SnSSe, sheet; PET-OMAD-S (machine-learned potential) (remark: without LO-TO splitting); top optical phonon: 335 cm⁻¹
iron nickel boride Fe₃NiB₄ (No. 6); SevenNet-0 (machine-learned potential) (remark: without LO-TO splitting); top optical phonon: 707 cm⁻¹
GaBAsSb (No. 25); DFT (LDA) (remark: without LO-TO splitting); top optical phonon: 572 cm⁻¹
NbNiSi (F-43m); MACE-MPA-0 (machine-learned potential) (remark: without LO-TO splitting); top optical phonon: 296 cm⁻¹